First-principles data

Compound & Space group & Functional & Remark & Energy relative to the composition-weighted average of KAlS₂ and KAlSe₂ in their C2 forms [meV/atom] \\
\hline
ordered KAlSe₁.₅S₀.₅ & P1 & PBE0 & doubtful: it includes the strain energy of another functional's geometry & 4.097 \\